Formula  Symmetry  System  Method  Result
trigonal scandium cobalt phosphide ScCoP  P31m  neutral P vacancy (next to 6 Co and 3 Sc), supercell of 27 atoms  WC  density of states within about 0.4 eV of the Fermi level 0.622 states/eV per atom; spin polarisation near the Fermi level -5.63 %
A15 Mo3Si  Pm-3n  Bi substituting for Mo, 1 in 24  GGA-PBEsol  density of states within about 0.4 eV of the Fermi level 0.525 states/eV per atom
rhombohedral Hf$_2$Ti$_3$Rh intermetallic  R$\bar{3}$m  neutral Hf-on-Rh antisite, supercell of 24 atoms  GGA-PBEsol  density of states within about 0.4 eV of the Fermi level 1.223 states/eV per atom
trigonal Y$_2$Pt$_4$InGa intermetallic  P$\bar{3}$m1  substitutional Zn on the Pt site (next to 3 Ga, 4 Pt and 4 Y), x_Zn = 25%  MS0  density of states within about 0.4 eV of the Fermi level 0.398 states/eV per atom
Pd8ZnIn2  C2/m  -  HSE  density of states within about 0.4 eV of the Fermi level 0.285 states/eV per atom
tetragonal Hf$_4$NiAl intermetallic  I422  neutral Hf-on-Ni antisite, supercell of 24 atoms  GGA-PBEsol  density of states within about 0.4 eV of the Fermi level 1.019 states/eV per atom
tetragonal barium palladium nitride BaPdN  P4$_2$/mmc  -  GGA-PBEsol  density of states within about 0.4 eV of the Fermi level 0.408 states/eV per atom
monoclinic tantalum niobium nitride Ta$_4$NbN$_5$  Cm  substitutional vanadium on the Ta site (site 3 of 4), 1 of 12 replaced  GGA-PBEsol  density of states within about 0.4 eV of the Fermi level 0.108 states/eV per atom
monoclinic Zr$_4$SiC$_2$  P2$_1$/m  -  r²SCAN+SOC  density of states within about 0.4 eV of the Fermi level 0.455 states/eV per atom
hexagonal niobium selenide Nb$_3$Se$_4$  P6$_3$/m  substitutional Rh on the Nb site, x_Rh = 16.7%  r²SCAN  density of states within about 0.4 eV of the Fermi level 0.452 states/eV per atom
BaCuSn  P-6m2  neutral Sn interstitial, 24-atom cell  HSE  density of states within about 0.4 eV of the Fermi level 0.445 states/eV per atom
monoclinic barium gold germanide Ba$_4$Au$_5$Ge$_3$  Cm  -  r²SCAN+SOC  density of states within about 0.4 eV of the Fermi level 0.359 states/eV per atom
tetragonal Ti$_4$CoBi$_2$ intermetallic  I4/mcm  -  HSE  density of states within about 0.4 eV of the Fermi level 0.523 states/eV per atom
tetragonal strontium indium gold nitride Sr$_4$InAu$_3$N$_4$  I4mm  -  GGA-PBEsol  density of states within about 0.4 eV of the Fermi level 0.761 states/eV per atom
trigonal Zr$_3$TiSeTe$_7$  P3m1  neutral Ti-on-Te antisite (site 6 of 7), supercell of 36 atoms  r²SCAN+D3(BJ)  density of states within about 0.4 eV of the Fermi level 0.574 states/eV per atom
orthorhombic Au$_4$CuGa$_2$ intermetallic  Pbam  -  r²SCAN+SOC  density of states within about 0.4 eV of the Fermi level 0.295 states/eV per atom